Ga5Ir4P in Pna21, orthorhombic | GGA-PBEsol | net magnetic moment: 0.00 μB/atom